With r2SCAN+rVV10, we obtain for ZrN(100) slab, initially bare, with Cl surface coverage of 7.2 atoms per square nanometre (0.84 nm² cell) (remark: from a provisional projection) a mean Cl-Zr ICOHP (added Cl bonded to 1 Zr) of -5.42 eV and a mean Cl-Zr bond order ICOBI (added Cl bonded to 1 Zr) of 0.96.